{"compound": "Hf2SnVO8", "space_group": "Cmm2", "method": "PET-OMat-S (machine-learned potential)", "bulk elastic modulus [GPa]": 201}